DFT results

Within r²SCAN, Ti8Bi [I4/mmm, no. 139] is found to have an interband contribution to ε_2 at 0.5 eV of 47, an interband contribution to ε_2 at 0.75 eV of 51, an interband contribution to ε_2 at 1 eV of 44, an interband contribution to ε_2 at 1.25 eV of 38, an interband contribution to ε_2 at 1.5 eV of 30 and an interband contribution to ε_2 at 2 eV of 19.
YPdGa6 [P4/mmm, no. 123] was studied in r²SCAN, where its V_zz(Y) equals 2.87 ×10²¹ V/m², its η of the EFG at Y equals 0.00, its V_zz(Pd) equals 2.68 ×10²¹ V/m², its η of the EFG at Pd equals 0.00, its absolute value of the nuclear quadrupole coupling constant of palladium equals 42.8 MHz and its highest Pd NQR frequency equals 12.8 MHz.
Within r2SCAN+rVV10, KSr3Br7 [Cmcm, no. 63] is found to have a Bader volume averaged over K sites of 21.2 Å3, a Bader volume averaged over Sr sites of 20.3 Å3 and a Bader volume averaged over Br sites of 41.1 Å3.
Within r2SCAN+rVV10, Cs3NaU2Se6 [C2/m, no. 12] is found to have a V_zz(Na) of 0.32 ×10²¹ V/m², a η of the EFG at Na of 0.49, an absolute value of the nuclear quadrupole coupling constant of sodium of 0.796 MHz and a highest Na NQR frequency of 0.414 MHz.
Within r2SCAN+U, Mg2MnAsO6 [P1, no. 1] is found to have a bulk modulus K of 178 GPa.
Within r2SCAN+U+rVV10 shifted to the HSE06 gap, MnIn2Cl2F2 [C2/m, no. 12] is found to have a refractive index at 48° from [001] at a wavelength of 589 nm of 2.09, a principal refractive index at 589 nm (31° from a) of 2.31 and a refractive index along the b axis at 589 nm of 2.47.
LiSr4Mo3O12 [Im-3m, no. 229] was studied in r2SCAN+U, where its mean net atomic charge of Li from Bader analysis equals 0.91 e, its mean net atomic charge of Sr from Bader analysis equals 1.66 e, its mean net atomic charge of Mo from Bader analysis equals 2.64 e and its mean net atomic charge of O from Bader analysis equals -1.29 e.
Within r2SCAN+U, ZnNiP2O7 [P-1, no. 2] is found to have a maximum sphere-projected spin moment of 1.71 μ_B.
Er5Pt2Bi [I4/mcm, no. 140] was studied in r²SCAN, where its perceptual lightness L* equals 73, its a* (CIELAB colour) equals 6, its b* equals 7 and its metric chroma C*_ab equals 9.
CsC6HO4Cl2·2H2O [P21/c, no. 14] was studied in r2SCAN+rVV10, where its bulk modulus K equals 20 GPa.
Ca2AlF8 [C2/m] was studied in r²SCAN, where its Bader volume averaged over Ca sites equals 11.3 Å3, its Bader volume averaged over Al sites equals 3.0 Å3 and its Bader volume averaged over F sites equals 14.1 Å3.
Within r²SCAN, Ni5CuGa4 [P4/mmm, no. 123] is found to have a mean net atomic charge of Ni from Bader analysis of -0.28 e, a mean net atomic charge of Cu from Bader analysis of 0.00 e and a mean net atomic charge of Ga from Bader analysis of 0.36 e.
Within r²SCAN, CaNiIrGe2 [I-4m2, no. 119] is found to have a hyperbolic bandwidth of 0.00 eV and a mean imaginary dielectric constant ε₂ due to interband transitions at wavelengths of 800 to 2500 nm of 28.
LiThNS [P4/nmm, no. 129] was studied in r²SCAN, where its theoretical min. direct gap (incl. SOC) equals 2.79 eV.
Within r²SCAN, LaIrSn2 [Cmcm, no. 63] is found to have a single-crystal elastic constant C11 of 178 GPa, a single-crystal elastic constant C12 of 62.2 GPa, a single-crystal elastic constant C13 of 106 GPa, a single-crystal elastic constant C22 of 112 GPa, a single-crystal elastic constant C23 of 60.5 GPa and a single-crystal elastic constant C33 of 139 GPa.
CuAu2ZnGa [P21/m] was studied in r²SCAN, where its unscreened free-electron (Drude) plasma energy equals 6.03 eV, its lowest principal unscreened plasma frequency equals 5.80 eV, its lowest plasmon frequency equals 12.19 eV, its localized surface plasmon resonance quality factor −ε_1/ε_2 at 633 nm equals 0.86, its α_s (opaque sample) equals 26 % and its light transmittance τ_v of a 10 nm layer equals 21 %.